AlInN$_{2}$ (P$\bar{4}$m2, no. 115), under uniaxial strain of +3% in the [100] direction; r²SCAN+D3(BJ); static dielectric constant: 10.2
RbCu$_{3}$OSe (P3m1, no. 156); DFT (PBEsol) (remark: doubtful); static dielectric constant: 8.3
InGa$_{4}$N$_{5}$ (Imm2, no. 44); DFT (PBEsol) (remark: doubtful); static dielectric constant: 11.5
Ca4Mg2Sb3As (Cm); DFT (r2SCAN); static dielectric constant: 15.5
CsBaSrO$_{6}$I (R3, no. 146); DFT (PBEsol); static dielectric constant: 12.3
Ga$_{7}$As$_{6}$P (I$\bar{4}$m2, no. 119); DFT (PBEsol) (remark: doubtful); static dielectric constant: 15.5
Ba$_{2}$SrLa$_{3}$N$_{3}$O$_{3}$ (Cm, no. 8); DFT (PBEsol) (remark: doubtful: it relaxed to a cell whose proportions differ from the given one's by over 8%); static dielectric constant: 48.3
ZrTaO$_{4}$F (P222$_{1}$, no. 17); DFT (PBEsol); static dielectric constant: 25.5
Cd$_{2}$SiTe$_{4}$ (I$\bar{4}$2m, no. 121), same cell size and shape as Mg$_{2}$SiTe$_{4}$; GAM; static dielectric constant: 12.2
Cd$_{4}$ZnS$_{4}$Se (R3m, no. 160), biaxially strained by +3.6% in the (0001) plane; DFT (PBEsol) (remark: doubtful); static dielectric constant: 10.9
CaZnOS (P6$_{3}$mc, no. 186), +1.5% strain along [11$\bar{2}$0], no Poisson relaxation; r²SCAN+D3(BJ); static dielectric constant: 10.3
AuAsS$_{2}$ (P$\bar{1}$, no. 2); DFT (r2SCAN); static dielectric constant: 25.5
AlVO4 (Fd-3m); DFT (r2SCAN); static dielectric constant: 9.9
tetragonal BaCaIn2Al2Te8 (P422), -3% (001) biaxial strain; DFT (r2SCAN) (remark: doubtful); static dielectric constant: 11.8
Na$_{2}$Li$_{2}$CaP$_{2}$ (R$\bar{3}$m, no. 166), under uniaxial strain of -0.8% in the [1$\bar{1}$00] direction; DFT (PBEsol) (remark: doubtful); static dielectric constant: 15.8
Mg2Cd3SSe4 (Imm2); DFT (PBEsol) (remark: doubtful); static dielectric constant: 9.1